Computed values

r²SCAN predicts that the (11-20) facet of RbPO3 (rubidium metaphosphate) [R3m, #160] (remark: perhaps lowered by a distortion) has a surface energy of 0.2 J/m². r²SCAN gives Co2(CN2)N (101) [P-4m2, #115] a surface energy of 0.9 J/m². r²SCAN gives NdW2O7 (001) [I4/mmm, #139] a surface energy of 0.1 J/m². r²SCAN+rVV10 gives KNbMoO6 (111) [Cc, #9] a surface energy of 0.7 J/m². r²SCAN predicts that LaMo2Al20 (111) [Fd-3m, #227] has a surface energy of 1.0 J/m². r²SCAN+rVV10 predicts that LiCuTe (10-10) [P6_3mc, #186] has a surface energy of 0.6 J/m². r²SCAN+rVV10 gives As4Te4 (110) [P2_1/c, #14] a surface energy of 0.2 J/m². r²SCAN gives Ca2MnAl3 (201) [C2, #5] a surface energy of 1.1 J/m². r²SCAN predicts that LiBa3Sc2GaAs2O5 (001) [I-4m2, #119] (remark: may be polar) has a surface energy of 0.9 J/m². r²SCAN gives LiCa4B3N6 (211) [Im-3m, #229] (remark: may be polar) a surface energy of 1.5 J/m². r²SCAN predicts that ZrNb3Fe8 (01-11) [P-3m1, #164] has a surface energy of 2.6 J/m². r²SCAN+rVV10 gives TaOI2Cl (001) [C2/m, #12] a surface energy of 0.1 J/m². r²SCAN gives MnPtO4 (110) [I4_1md, #109] a surface energy of 1.7 J/m². r²SCAN gives Pd8Sb (301) [I4/mmm, #139] a surface energy of 1.4 J/m². r²SCAN predicts that rutile iron dioxide (110) has a surface energy of 0.5 J/m². r²SCAN+rVV10 gives the (110) surface of half-Heusler LiInSn [F-43m] a surface energy of 0.7 J/m². r²SCAN gives Mn3Fe4Pd (100) [P4mm, #99] a surface energy of 1.9 J/m². r²SCAN gives ScNi4Si2 (310) [P4_2/mnm, #136] (no spin) a surface energy of 2.1 J/m². r²SCAN gives TaRe4C5 (001) [Amm2, #38] a surface energy of 3.3 J/m². r²SCAN predicts that Li2YbMgS3 (100) [Pnma, #62] has a surface energy of 0.3 J/m². r²SCAN predicts that LaFe3O6 (101) [Iba2, #45] has a surface energy of 0.8 J/m². r²SCAN gives ST12 germanium (101) a surface energy of 0.8 J/m². As measured, Ge (Fd-3m) has a surface energy of 1.06 J/m² ({111} implied). r²SCAN+rVV10 predicts that LiBaLaTeO6 (0001) [R3, #146] has a surface energy of 1.0 J/m². r²SCAN predicts that Sc3RuC4 (100) [Immm, #71] has a surface energy of 2.3 J/m².